Simulation summary

[mBEEF] Nb8V2Mo, (100) film, about 8 Å thick (on the ordered crystal's own axes), with Ta for the outermost V: calculated band gap = 0.00 eV
[PET-OMAD-S (machine-learned potential)] WSi (P4/nmm), As dopant on a Si site, 1 in 16: substitution energy = 0.76 eV
[SevenNet-0 (machine-learned potential)] FeIr3 (P4/mmm), Be dopant on an Ir site (site 1 of 2), 1 in 24: substitution energy = -0.54 eV
[WC] Ta4Mo3(100) slab (C2/m), 5.1 Å film: work function = 3.87 eV
[HSE06+D3(BJ)] tetradymite-type Bi2Te2Se (R-3m): calculated widest gap near the Fermi level = 0.491 eV, calculated gap between filled and empty levels = 0.491 eV; vs expt.: band gap 0.3 eV (n-type)
[MS1] Mg3WO6(001) slab (P2_1/c), 11.3 Å film: electron affinity = 2.47 eV
[DFT-HSE06] MnBiNbO5 (P1): calculated widest gap near the Fermi level = 3.885 eV, calculated gap between filled and empty levels = 3.885 eV, largest spin moment on one atom = 4.386 μB
[vdW-DF3-opt2] Ti3C2Si MAX phase: density of states within about 0.4 eV of the Fermi level = 0.309 states/eV per atom
[sX-LDA] BaFe2Se4(100) slab (I4/m), 11.5 Å film: net magnetic moment = 1.43 μB/atom
[DFT-r2SCAN] ordered Mg0.625Zn0.375O (Pm), neutral vacant O site (site 2 of 8), 32-atom cell, from the pure elements: formation energy = 5.84 eV
[DFT-PBEsol] V8Co (I4/mmm), (110) surface, 18.5 Å film: density of states within about 0.2 eV of the Fermi level = 1.155 states/eV per atom
[DFT-HSE06] BaPdGe2 (R-3m), (11-20) surface, 4.3 Å film: work function = 2.91 eV
[DFT-HSE06] Cu2Zn3HgB2Se8 (C2): calculated band gap = 1.63 eV
[OFR2] BGO (I-43d), Si dopant on a Bi site, 1 in 8 (remark: doubtful: it includes the strain energy of another functional's geometry): substitution energy = -0.40 eV
[AM05] SnHgS2 (P-3m1), (10-10) surface, 12.6 Å film (remark: doubtful: it includes the strain energy of another functional's geometry): surface energy = 0.24 J/m2
[HSEsol] Mn2Fe3Pd3Ni2 (P4mm) (remark: not the ground state): calculated band gap = 0.00 eV
[optPBE-vdW] ordered Ta0.25Nb0.75S2 (R3m) (remark: doubtful: the cells may differ in a second way, such as a distortion that only some of them made, so their differences needn't come from the stated change): density of states within about 0.4 eV of the Fermi level = 0.677 states/eV per atom, energy of mixing from TaS2 and NbS2 in the R3m structure = -3.579 meV/atom
[DFT (LDA)] alpha-V2O5 (Pmmn), (100) surface, 8.8 Å film (remark: doubtful: it includes the strain energy of another functional's geometry): surface energy = 0.88 J/m2
[DFT-r2SCAN] Ga2Si2O7 (C2/m): hole mass (harmonic mean over directions) = 1.622 m_e, shear modulus (Hill average) = 40.52 GPa, Young's modulus (Hill average) = 113.5 GPa, Poisson's ratio (Hill average) = 0.401, longitudinal speed of sound in a polycrystal = 7.409 km/s, transverse speed of sound in a polycrystal = 3.015 km/s
[DFT-HSE06] Ti4GaSn (P-6m2), (11-20) surface, 6.9 Å film: density of states within about 0.2 eV of the Fermi level = 0.633 states/eV per atom
[DFT-PBEsol] Hf2Ta5MoC6 (P1), neutral Hf vacancy (site 1 of 2), 28-atom cell: density of states within about 0.4 eV of the Fermi level = 0.369 states/eV per atom
[DFT (LDA)] SnSi8C(11-20) slab (R3m), 7.5 Å film: work function = 5.02 eV
[DFT-r2SCAN] TiMn2Pt (P4/mmm), neutral H interstitial, 32-atom cell: density of states within about 0.4 eV of the Fermi level = 0.849 states/eV per atom, spin polarisation near the Fermi level = 4.77 %, net spin moment of the cell = 2.042 μB, largest spin moment on one atom = 3.797 μB
[vdW-DF2] Ru2NiGeSi2(110) slab (P4/mmm), 8.4 Å film: work function = 4.76 eV